Calculated properties

- a free-standing (100) film of 8 cation layers cut from brookite (Pbca) TiO2, indexed on a 9.2 × 5.4 × 5.1 Å cell, bare: r2SCAN+rVV10 (remark: not checked against measurements) mean cation Bader charge in cation layer 1 (counted from the surface, mean of both faces) 2.24 e, mean cation Bader charge in cation layer 2 (counted from the surface, mean of both faces) 2.35 e, mean cation Bader charge in cation layer 3 (counted from the surface, mean of both faces) 2.35 e, mean cation Bader charge in cation layer 4 (counted from the surface, mean of both faces) 2.35 e
- SF6 on β-Ga2O3(010) with a fluorinated surface of 2.9 terminal and 8.7 bridging F per nm², molecular adsorption, coverage 0.73 nm⁻²: r2SCAN+rVV10 (remark: the surface is metastable, as it has a lower form) deformation energy of the surface 0.03 eV, deformation energy of the adsorbate 0.04 eV, interaction energy of the deformed adsorbate and surface -0.54 eV, nonlocal dispersion term of the adsorption energy -0.30 eV
- gas-phase addition of HCl to MoO2Cl2 to form MoO(OH)Cl3: ωB97M-V//ωB97X-D3(BJ) (remark: not checked against measurements) reaction enthalpy at 298 K 11.7 kJ/mol, Gibbs energy of reaction at 100 °C and 1 bar 61.9 kJ/mol, Gibbs energy of reaction at 200 °C and 1 bar 75.8 kJ/mol, Gibbs energy of reaction at 300 °C and 1 bar 89.7 kJ/mol, Gibbs energy of reaction at 400 °C and 1 bar 103.5 kJ/mol
- Zr–O bond cleavage in ZrF3-OZr(OH)3 (a cluster model of ZrO2) by H3PO4 in aqueous solution, explicit solvation by 3 further H2O, 1 mol dm⁻³ etchant, mechanism in which the metal first coordinates the new ligand: LC-ωPBE-D3(BJ)/SMD//B3LYP-D4 (remark: this method missed its lab check; includes the metal's uptake of water; the metal may hold too few waters; forms with a further bridge, which can be much lower, were left out) Gibbs energy of the reactant complex relative to the separated reactants (25 °C) -92.5 kJ/mol, Gibbs energy of the first transition state relative to the separated reactants (Zr-O forms, 25 °C) -71.9 kJ/mol, Gibbs energy of the first intermediate relative to the separated reactants (with the bond whole and a new group other than water on the metal, 25 °C) -129.4 kJ/mol, Gibbs energy of the second transition state relative to the separated reactants (2 H transfers, 25 °C) -95.2 kJ/mol, Gibbs energy of the second intermediate relative to the separated reactants (with the bond whole and a new group other than water on the metal, 25 °C) -132.7 kJ/mol, Gibbs energy of the third transition state relative to the separated reactants (Zr-O forms, 25 °C) -98.5 kJ/mol
- m-HfO2, Ti dopant on a Hf site adjacent to a F dopant on an O site, global-minimum configuration found for each charge state: DFT (r2SCAN) (remark: not checked against measurements) relaxation volume (charge 0) -1.8 Å³
- HCN adsorbed on Ru(10-11): detailed balance with unit sticking on rev-vdW-DF2 (remark: this method missed its lab check on binding energies) log10 of the desorption rate constant in s⁻¹ (200 °C) -8.7, log10 of the desorption rate constant in s⁻¹ (300 °C) -4.2, log10 of the desorption rate constant in s⁻¹ (400 °C) -1.1
- perovskite SrHfO3 with 6 Ca for Sr in 8 formula units, one quasi-random cell, stress-free, space group P21/m: r2SCAN+rVV10 (remark: not checked against measurements) mean bond length of Ca 2.466 Å, shortest bond of Ca 2.331 Å, effective coordination number of Ca 6.5, largest displacement of Ca from its ideal site 0.30 Å, mean bond length of Sr 2.581 Å, shortest bond of Sr 2.438 Å
- near-interface H interstitial at coherently strained Al0.25Ga0.75N on GaN(0001), 5.0 Å into the Al0.25Ga0.75N from interface 1, the Ga face, (0001), of GaN against Al0.25Ga0.75N, bonded to 1 N at charge +1, bonded to 1 Al + 2 Ga at charge -1: hybrid DFT (HSE06) (remark: one site in one model; this method missed its lab check; includes rebonding) mass-weighted displacement ΔQ between the charge states (+1/-1) 6.5 amu^½ Å
- amorphous SiN:H network in which H makes up 20% of the atoms (Si44N62H26 cell), reaction Si-N + HF → Si-F + H-N of one molecule with one Si-N bond, one 1.86 Å bond screened for low product energy, nearest neighbours 4 N for the attacked Si and 3 Si for the leaving N, whose remaining bonds lie 120° and 128° from this one: rev-vdW-DF2 on r2SCAN+rVV10 geometries (remark: barely checked against measurements; the glass is a bond-switching model; probably about 0.2 eV too low, to judge by coupled cluster on molecules) transition-state energy (relative to the free gas and the empty glass) 0.87 eV, activation barrier (from the molecule's lowest state beside the bond) 0.70 eV
- amorphous InGaZnO4 (a-InGaZnO4), In atom (neighbours O at 2.02, 2.08, 2.10, 2.10 and 2.36 Å; nearest metal Ga at 3.20 Å; 3.57 Å from the defect) at interstitial H (charge 0; as H on metal; nearest metals Zn at 1.7 Å, Zn at 1.7 Å, Ga at 3.1 Å, Ga at 3.2 Å and Zn at 3.4 Å): DFT (r2SCAN) (remark: a learned potential made the glass; the structure isn't a minimum in HSE06; this form is never the stable one in HSE06) net s spin on the atom (in its PAW sphere) -0.001 electrons, net p spin on the atom (in its PAW sphere) -0.001 electrons, net d spin on the atom (in its PAW sphere) 0.001 electrons
- the reaction MoO(NH)(OH)Cl* → Mo(NH)(OH)Cl* + O* on Mo/N-terminated β-Mo2N(001): harmonic transition-state theory on rev-vdW-DF2 (remark: this method missed its lab check on barriers; the program warned about an electronic state) log10 of the forward rate constant in s⁻¹ (200 °C) -3.2, log10 of the forward rate constant in s⁻¹ (300 °C) -0.2, log10 of the forward rate constant in s⁻¹ (400 °C) 1.9, log10 of the backward rate constant in s⁻¹ (300 °C, per site at unit coverages) 7.0
- bare TiN(100) vs. amorphous HfO2 (6.7 OH nm⁻²), initial uptake of MoO2Cl2 after the inhibitor butylphosphonic acid (100 Pa; a layer with a one-molecule gap in each cell wherever it stays), precursor pressure of 10 Pa: transition-state theory on r2SCAN+rVV10 (no better than guessing on published processes) (remark: this method missed its lab check on sticking probabilities; first steps on ideal surfaces, not a film's selectivity; one patch of a glass that a learned potential made; the limits are for a further step that takes 1 s or no time; this approach missed its lab check on selectivity; uptake on HfO2 is rough; uptake on TiN(100) is rough) lower limit of log10 of the uptake rate on TiN(100) over that on HfO2 (250 °C) -5.0, lower limit of log10 of the uptake rate on TiN(100) over that on HfO2 (400 °C) -4.9, lower limit of log10 of the uptake rate on TiN(100) over that on HfO2 (550 °C) -4.4, upper limit of log10 of the uptake rate on TiN(100) over that on HfO2 (250 °C) -2.2, upper limit of log10 of the uptake rate on TiN(100) over that on HfO2 (400 °C) -1.9, upper limit of log10 of the uptake rate on TiN(100) over that on HfO2 (550 °C) -1.7